monoclinic HfO2 [P21/c], Bi on Hf's site, charge 0, spin 1/2, about C1 symmetry, nucleus: O with 3 Hf at 2.11 to 2.24 Å and 1 Bi at 2.33 Å, 2.33 Å from the atom with the most spin by r²SCAN on HSE06 geometries (remark: this charge is never the stable one; in a test radical the isotropic part was over 25% off the all-electron value) -> a_iso(¹⁷O) -31.2 MHz, ¹⁷O anisotropic hfi parameter (A∥ − a)/2 -10.5 MHz